PET-OMAD-S (machine-learned potential) predicts that AlCuTe2 (#156) (-1% biaxial strain in the (0001) plane) has a volume of 26.7 Å³ per atom.